Computed values

| formula | space group | system | functional | result |
|---|---|---|---|---|
| orthorhombic HfN3Zr2 | Immm | (0 0 1) surface plane, 4.9 Å slab | PBE | D(E) averaged from about 0.2 eV below to about 0.2 eV above E_F 0.686 states/eV per atom |
| trigonal C3HfTa2 | P-3m1 | Ti_Hf, 1 in every 4 substituted | SevenNet-l3i5 (machine-learned potential) | energy of substitution 0.25 eV |